Computed values

1. amorphous In-Ga oxide (In:Ga = 2:1), 24 Ga atoms, defect-free, quenched sample 3: r²SCAN with semicore states (remark: such values missed their lab check; a learned potential made the glass) ⁷¹Ga C_Q magnitude averaged over all sites 20.4 MHz, average magnitude of C_Q(⁷¹Ga) for the 12 Ga atoms bonded to 4 O 19.8 MHz, average magnitude of C_Q(⁷¹Ga) for the 10 Ga atoms bonded to 5 O 22.7 MHz
2. Pt2Al3 in P-3m1, free-standing 1.9 nm thick (10-10) film, 16 atomic layers, both faces Al-terminated, 300 K, current along [0001]: RPBE on rescaled r²SCAN geometries (remark: not checked against measurements) width-normalized ballistic conductance at ΔE$_F$ = -0.2 eV 7.73 G₀/nm, width-normalized ballistic conductance at ΔE$_F$ = -0.1 eV 6.71 G₀/nm, width-normalized ballistic conductance at ΔE$_F$ = +0.1 eV 5.80 G₀/nm, width-normalized ballistic conductance at ΔE$_F$ = +0.2 eV 5.88 G₀/nm
3. reaction Mo(CH2CHCH2)Cp(CO)2* → Mo(CH2CHCH2)Cp(CO)* + CO* on Mo(321) precovered with 1.8 CH2CHCH2 per nm², A = 1.67 nm²: harmonic transition-state theory on RPBE//rev-vdW-DF2 (remark: the layer rearranges into a higher form than its reference, and a lower one may exist; the search may have missed a lower arrangement of the layer; may be too fast, as any rise to the separated fragments isn't counted) log10 of the probability of reaction per impinging gas molecule at 300 °C, provided the layer does not block it 0.0
4. amorphous In-Ga oxide (In:Ga = 1:2), O atom (bonded to 1 In and 2 Ga; to 2 In and 2 Ga without the defect; 3.27 Å from the defect) at an O vacancy holding one H (charge -1; as H on metal; the missing O was bonded to 1 In and 2 Ga; nearest metals Ga at 1.8 Å, In at 2.1 Å, Ga at 2.4 Å, In at 3.0 Å and Ga at 3.6 Å): HSE06 on r²SCAN geometries (remark: such values missed their lab check; a learned potential made the glass; it may ionize in a larger cell; metals trap two of the electrons, and in HSE06 such forms are almost never as stable as charge +1) ¹⁷O quadrupole coupling constant (C_Q) -3.54 MHz
5. gaseous SnH3(OH), name: trihydrido(hydroxo)tin: binary-encounter-Bethe (BEB) theory on G0W0 levels//ωB97X-D3(BJ) (remark: not checked against measurements) total EI cross section (100 eV) 6.78 Å², total EI cross section (200 eV) 5.30 Å², total EI cross section (500 eV) 3.08 Å², total EI cross section (1000 eV) 1.85 Å²
6. amorphous In-Ga-O with In:Ga = 3:1, O atom (bonded to 4 In; 3.30 Å from the defect) at an O vacancy (charge 0; the missing O was bonded to 3 In and 1 Ga; nearest metals In at 1.5 Å, In at 2.4 Å, Ga at 2.5 Å, In at 2.6 Å and In at 2.8 Å): LAK on r²SCAN geometries (remark: such values missed their lab check; a learned potential made the glass; it may ionize in a larger cell; includes a lasting rearrangement of the glass) ¹⁷O quadrupole coupling constant (C_Q) 1.38 MHz
7. tetragonal IrO$_2$ (iridium dioxide) in P4$_2$/mnm, tetragonal, migration of the chlorine interstitial, in its equilibrium configuration Cl kicks out a host O atom and occupies its site: r²SCAN+rVV10 on rescaled r²SCAN geometries (remark: not checked against measurements; an unconverged hop may be higher; a lower path may have been missed; reaching this path from the most stable site may cost more) migration barrier for 3D diffusion without ZPE correction 0.91 eV, 3D diffusion barrier with r2SCAN zero-point correction 0.91 eV
8. rhombohedral bismuth triselenide in R-3m, rhombohedral, aluminum in an interstitial position ($\mathrm{Al_{i}}$), dopant-favourable growth limit, μ_Al − μ_Al(elemental) = -1.53 eV: r²SCAN+rVV10 with HSE06 band edges + a hydrogenic model with r²SCAN's band mass (remark: a lower state may be missing; not checked against measurements) E$_f$(q = +2, E$_F$ = E$_{VBM}$) -0.25 eV, E$_f$(q = +1, E$_F$ = E$_{VBM}$) 0.55 eV, E$_f$(q = 0, E$_F$ = E$_{VBM}$) 1.36 eV